Calculated properties

Q: What does DFT (r2SCAN) give for an In atom (bonded to 5 O; 3.07 Å from the defect) at an O vacancy holding two H (charge +2; as one H on metal and a hydroxyl; the missing O was bonded to 1 In, 1 Ga and 2 Zn; nearest metals Ga at 1.8 Å, Zn at 2.1 Å, In at 2.3 Å, Zn at 2.5 Å and Zn at 3.3 Å) in a-InGaZnO4 obtained at a quenching rate of 270 K ps⁻¹ (remark: not checked against measurements; a learned potential made the glass; without the cell's charged background, about 0.2 eV higher per unit of positive charge; with the core hole its sign may differ)?
A: The initial-state In 1s binding-energy shift (relative to its element's mean in the defect-free film) is -0.01 eV and the initial-state In 1s binding-energy shift (relative to the same atom without the defect) is 0.01 eV.